Calculated properties

We ran RPBE on the (110) surface of IrAu7Zn8Sn8 (space group P-42m) (remark: relaxed again to a volume 8% larger than its try's) and found that its adsorption energy of S by RPBE is -0.64 eV. When the (001) surface of Rh7Au5Be10 (space group Amm2) is calculated with RPBE, the adsorption energy of S by RPBE is -1.15 eV. We ran RPBE on the (100) surface of CoNiSn3 (space group Pnma) and found that its adsorption energy of S by RPBE is -0.90 eV. We ran RPBE on the (001) surface of PdCu4ZnSb (space group P4/nmm) (slab: large) and found that its adsorption energy of S by RPBE is 0.49 eV.